| crystal | symmetry | case | functional | remark | result |
|---|---|---|---|---|---|
| HfZrO4 | No. 7 | nitrogen-on-oxygen substitution paired with a silicon-on-hafnium substitution (NO–SiHf), polar orthorhombic phase, Hf and Zr in alternate (001) planes, charge -1, at a 4-fold site of O, C1 symmetry, atom: the defect's N, with 1 Si, 2 Zr, 1 Hf and 6 O as neighbours | DFT (r2SCAN) | - | single-atom (Einstein) wavenumber (stiffest axis, with all other atoms held) 876 cm-1; single-atom (Einstein) wavenumber (middle axis, with all other atoms held) 549 cm-1; single-atom (Einstein) wavenumber (softest axis, with all other atoms held) 496 cm-1 |
| amorphous oxide with a metal composition of In:Ga:Zn = 2:1:3 | - | O atom (of a hydroxyl; neighbours Zn at 1.93 Å (which has 5 O), In at 2.10 Å (6 O); H at 0.973 Å; 0.97 Å from the defect) at interstitial H (charge +1; as a hydroxyl; nearest metals Zn at 2.6 Å, Ga at 2.8 Å, In at 2.8 Å, In at 2.8 Å and Ga at 2.9 Å) | LAK on r²SCAN geometries | such values missed their lab check; a learned potential made the glass; includes a lasting rearrangement of the glass; the sign means little, as η is near 1 | quadrupole coupling C_Q of ¹⁷O -6.09 MHz; field-gradient asymmetry η 0.97 |
| Si dangling bond backed by N_2O, with added Cl, in the interface region of Si2N2O on a Si(001) substrate | - | in the amorphous Si2N2O, 3.4 Å away from interface 2 | DFT (r2SCAN) | one site in one model; the site was built around H, so may be tight; a lower structure may be missing; not checked against measurements | binding energy (positive if bound) relative to a free Cl atom (charge 0 before and after) 2.65 eV; binding energy (positive if bound) relative to a free Cl atom (Fermi level at the VBM of Si) 1.30 eV; binding energy (positive if bound) relative to a free Cl atom (Fermi level at mid-gap of Si) 1.67 eV; binding energy (positive if bound) relative to a free Cl atom (Fermi level at the CBM of Si) 2.05 eV |
| wurtzite Zn0.67Mg0.33O:Ti with 4.17% cation-site substitution and 4.17% of cation sites vacant for charge compensation | - | fully relaxed Zn28Mg16Ti2O48 supercell, one special quasi-random structure | r²SCAN+rVV10 | - | mean Bader charge of Zn 1.28 e; mean Bader charge of Mg 1.74 e; mean Bader charge of Ti 2.27 e; mean Bader charge of O -1.42 e |